Computed values

crystal, symmetry, system, functional, remark, result, lab value
Ti2PSb, "P63/mmc, No. 194", uniaxial strain ε = +1% along [11-20], MVS, -, optical reflectivity at a wavelength of 589 nm 42.75 %; refractive index at 589 nm 3.029; imaginary part of the refractive index at 589 nm 2.220; refractive index at 193 nm 1.902; imaginary part of the refractive index at 193 nm 1.968, -
WC, P4/nmm, -, BEEF-vdW, -, optical reflectivity at a wavelength of 589 nm 63.53 %; refractive index at 589 nm 2.162; imaginary part of the refractive index at 589 nm 3.703; refractive index at 193 nm 2.610; imaginary part of the refractive index at 193 nm 2.305, -
CaYPd4Si2P2, "P4mm, No. 99", uniaxial strain ε = +3% along [110], SCAN, -, optical reflectivity at a wavelength of 589 nm 45.06 %; refractive index at 589 nm 2.466; refractive index at 193 nm 1.906; imaginary part of the refractive index at 193 nm 1.637, -
Lu3ScSb4, Pm-3m, +3% uniaxial strain along [111], r2SCAN meta-GGA, -, optical reflectivity at a wavelength of 589 nm 41.10 %; refractive index at 589 nm 3.656; refractive index at 193 nm 1.486; imaginary part of the refractive index at 193 nm 1.941, -
CdSc2SnO6, "R3, No. 146", uniaxial strain ε = +0.5% along [0001], HSE06+BSE, -, optical reflectivity at a wavelength of 589 nm 14.22 %; refractive index at 589 nm 2.211, -
Hf8SiC3, "R-3m, No. 166", -, r2SCAN meta-GGA, -, optical reflectivity at a wavelength of 589 nm 47.04 %; refractive index at 589 nm 2.743; imaginary part of the refractive index at 589 nm 2.590; refractive index at 193 nm 1.980; imaginary part of the refractive index at 193 nm 1.802, -
Ca2IrO4, I4/mmm, -, r2SCAN meta-GGA, -, optical reflectivity at a wavelength of 589 nm 10.78 %; refractive index at 589 nm 1.958; imaginary part of the refractive index at 589 nm 0.167; refractive index at 193 nm 2.767; imaginary part of the refractive index at 193 nm 1.041, -
CuAu-ordered CuInS2, P-4m2, +0.8% biaxial strain in the (001) plane, DFT (PBEsol), -, optical reflectivity at a wavelength of 589 nm 25.90 %; refractive index at 589 nm 2.807; imaginary part of the refractive index at 589 nm 0.811; refractive index at 193 nm 1.810; imaginary part of the refractive index at 193 nm 1.759, "unstrained CuInS2 (chalcopyrite, I-42d): refractive index 2.6"
Eu2Au10AlGa, P-4m2, on the lattice of Ca2Au10AlGa, DFT (PBEsol), -, optical reflectivity at a wavelength of 589 nm 57.36 %; refractive index at 589 nm 2.612; imaginary part of the refractive index at 589 nm 3.385; refractive index at 193 nm 1.440; imaginary part of the refractive index at 193 nm 1.671, -
TaTi3C2Ge2, "Pmm2, No. 25", "+1.6% uniaxial deformation along [001], cell otherwise fixed", r2SCAN meta-GGA, -, optical reflectivity at a wavelength of 589 nm 46.69 %; refractive index at 589 nm 3.610; imaginary part of the refractive index at 589 nm 2.416; refractive index at 193 nm 1.599; imaginary part of the refractive index at 193 nm 2.421, -
Nb5Mn4Rh, "P4/mmm, No. 123", -, revTPSS, -, optical reflectivity at a wavelength of 589 nm 64.60 %; refractive index at 589 nm 4.728; imaginary part of the refractive index at 589 nm 4.540; refractive index at 193 nm 0.773; imaginary part of the refractive index at 193 nm 2.852, -
CrCo2PdN, "P4/mmm, No. 123", -, DFT (PBEsol), -, optical reflectivity at a wavelength of 589 nm 61.20 %; refractive index at 589 nm 3.017; imaginary part of the refractive index at 589 nm 3.868; refractive index at 193 nm 1.391; imaginary part of the refractive index at 193 nm 2.135, -
Cu4Al3Sn3, "P3m1, No. 156", -, r2SCAN meta-GGA, -, optical reflectivity at a wavelength of 589 nm 68.72 %; refractive index at 589 nm 3.068; imaginary part of the refractive index at 589 nm 4.763; refractive index at 193 nm 0.690; imaginary part of the refractive index at 193 nm 2.079, -
Mg4CuGa, "I422, No. 97", -, r2SCAN meta-GGA, -, optical reflectivity at a wavelength of 589 nm 79.82 %; refractive index at 589 nm 1.661; imaginary part of the refractive index at 589 nm 5.084; refractive index at 193 nm 0.341; imaginary part of the refractive index at 193 nm 1.687, -
GeSe, "I4/mmm, No. 139", -, rev-vdW-DF2, -, optical reflectivity at a wavelength of 589 nm 66.32 %; refractive index at 589 nm 4.220; imaginary part of the refractive index at 589 nm 4.782; refractive index at 193 nm 1.144; imaginary part of the refractive index at 193 nm 1.093, GeSe (Pnma): refractive index 4.25 (at 589 nm)
YZn2O6, P-31m, on the lattice of YMn2O6, DFT (PBEsol), -, optical reflectivity at a wavelength of 589 nm 61.79 %; refractive index at 589 nm 1.307; imaginary part of the refractive index at 589 nm 2.891; refractive index at 193 nm 1.763; imaginary part of the refractive index at 193 nm 0.181, -
Ag4CuAl5, "P4/mmm, No. 123", lattice parameters set to Rh4CuAl5 values, DFT (PBEsol), -, optical reflectivity at a wavelength of 589 nm 73.56 %; refractive index at 589 nm 2.970; imaginary part of the refractive index at 589 nm 5.400, -
SrPd3Cu2, "P6/mmm, No. 191", -, r2SCAN meta-GGA, -, optical reflectivity at a wavelength of 589 nm 58.66 %; refractive index at 589 nm 2.883; imaginary part of the refractive index at 589 nm 3.580; imaginary part of the refractive index at 193 nm 1.370, -
CdHfF6, "P4/mmm, No. 123", -, r2SCAN meta-GGA, doubtful: the smearing may have much effect on the result, optical reflectivity at a wavelength of 589 nm 3.066 %; refractive index at 589 nm 1.425; imaginary part of the refractive index at 589 nm 0.000, -
IrAlO4, I41md, at 5 GPa, DFT (PBEsol), -, optical reflectivity at a wavelength of 589 nm 24.01 %; refractive index at 589 nm 2.270; imaginary part of the refractive index at 589 nm 1.121; refractive index at 193 nm 2.408; imaginary part of the refractive index at 193 nm 0.883, -
MoRh4Cu, "I422, No. 97", -, BEEF-vdW, -, optical reflectivity at a wavelength of 589 nm 63.17 %; refractive index at 589 nm 3.884; imaginary part of the refractive index at 589 nm 4.281; refractive index at 193 nm 0.826; imaginary part of the refractive index at 193 nm 2.099, -
antiperovskite Sc3InN, -, uniaxial strain ε = +1% along [001], mBEEF, -, optical reflectivity at a wavelength of 589 nm 45.76 %; refractive index at 589 nm 3.733; imaginary part of the refractive index at 589 nm 2.264; refractive index at 193 nm 1.126; imaginary part of the refractive index at 193 nm 2.043, -
TaSiCSn, Pmm2, -, DFT (PBEsol), -, optical reflectivity at a wavelength of 589 nm 47.72 %; refractive index at 589 nm 3.019; imaginary part of the refractive index at 589 nm 2.636; refractive index at 193 nm 1.796; imaginary part of the refractive index at 193 nm 2.362, -
Mo2Ir3Co3, "Pm, No. 6", -, r2SCAN meta-GGA, -, optical reflectivity at a wavelength of 589 nm 65.41 %; refractive index at 589 nm 5.480; imaginary part of the refractive index at 589 nm 4.623; refractive index at 193 nm 1.043; imaginary part of the refractive index at 193 nm 2.526, -
TaZrAl4, F-43m, on the lattice of HfZrAl4, DFT (PBEsol), -, optical reflectivity at a wavelength of 589 nm 53.66 %; refractive index at 589 nm 4.042; imaginary part of the refractive index at 589 nm 3.078; refractive index at 193 nm 1.284; imaginary part of the refractive index at 193 nm 2.787, -
RbCd4Bi3, "P4/mmm, No. 123", -, r2SCAN meta-GGA, -, optical reflectivity at a wavelength of 589 nm 50.59 %; refractive index at 589 nm 4.060; imaginary part of the refractive index at 589 nm 2.695; refractive index at 193 nm 0.555; imaginary part of the refractive index at 193 nm 1.725, -
BaBiO3, Pm-3m, at 4 GPa, OFR2, -, optical reflectivity at a wavelength of 589 nm 3.237 %; refractive index at 589 nm 1.428; imaginary part of the refractive index at 589 nm 0.089; refractive index at 193 nm 2.333; imaginary part of the refractive index at 193 nm 1.097, -
Sc2Ge2O5, "P-3m1, No. 164", -, r2SCAN+rVV10, -, optical reflectivity at a wavelength of 589 nm 22.32 %; refractive index at 589 nm 2.736; imaginary part of the refractive index at 589 nm 0.364; refractive index at 193 nm 1.861; imaginary part of the refractive index at 193 nm 1.675, -
PbSnSTe, I-4m2, -, SG4, -, optical reflectivity at a wavelength of 589 nm 63.87 %; refractive index at 589 nm 4.766; imaginary part of the refractive index at 589 nm 4.418; refractive index at 193 nm 1.224; imaginary part of the refractive index at 193 nm 1.990, -
HAlS2, "Pmn21, No. 31", -, evGW0@r2SCAN, doubtful, optical reflectivity at a wavelength of 589 nm 14.07 %; refractive index at 589 nm 2.200; imaginary part of the refractive index at 589 nm 0.000, -
Ca2SrCuO4, "Cmmm, No. 65", lattice parameters set to Ca2CdCuO4 values, r2SCAN meta-GGA, -, optical reflectivity at a wavelength of 589 nm 4.995 %; refractive index at 589 nm 1.572; imaginary part of the refractive index at 589 nm 0.056; refractive index at 193 nm 2.072; imaginary part of the refractive index at 193 nm 0.635, -
Ni5Ag4, I4/mmm, -, DFT (PBEsol), -, optical reflectivity at a wavelength of 589 nm 58.95 %; refractive index at 589 nm 2.244; imaginary part of the refractive index at 589 nm 3.368; refractive index at 193 nm 1.307; imaginary part of the refractive index at 193 nm 1.492, -